First-principles data

r2SCAN+rVV10 predicts that free-standing 2H-WS$_{2}$ monolayer with an adsorbed Ni atom has a thermodynamically stable charge state with the Fermi level at mid-gap of 0.00 e.
r2SCAN+rVV10 gives substitutional CH on the Se site in a freestanding 2H-WSe$_{2}$ monolayer a thermodynamically stable charge state with the Fermi level at mid-gap of -1 e.
DFT-HSE06 predicts that free-standing 2H-MoSe$_{2}$ monolayer with an adsorbed Ru atom has a thermodynamically stable charge state with the Fermi level at mid-gap of 0.00 e, a maximum stable defect charge q$_{max}$ of 1 e and a stable charge state, min. of -1 e.
r2SCAN+rVV10 gives W_B in free-standing monolayer h-BN a thermodynamically stable charge state with the Fermi level at mid-gap of 0.00 e.
DFT-HSE06 predicts that potassium adatom on free-standing single-layer 1T-PtSe$_{2}$ has a thermodynamically stable charge state with the Fermi level at mid-gap of 1 e, a maximum stable defect charge q$_{max}$ of 1 e and a stable charge state, min. of 0.00 e.
r2SCAN+rVV10 predicts that Cl on Sb's site in free-standing monolayer antimonene (buckled honeycomb) has a thermodynamically stable charge state with the Fermi level at mid-gap of 0.00 e.
dielectric-dependent range-separated hybrid r2SCAN gives aluminum adatom on free-standing single-layer 1T-HfSe$_{2}$ a thermodynamically stable charge state with the Fermi level at mid-gap of 1 e, a maximum stable defect charge q$_{max}$ of 2 e and a stable charge state, min. of 0.00 e.
dielectric-dependent range-separated hybrid r2SCAN gives an in-plane V_Se–V_Se divacancy in free-standing monolayer 1T-ZrSe$_{2}$ (remark: a further charge may be stable) a thermodynamically stable charge state with the Fermi level at mid-gap of 2 e, a maximum stable defect charge q$_{max}$ of 2 e and a stable charge state, min. of 0.00 e.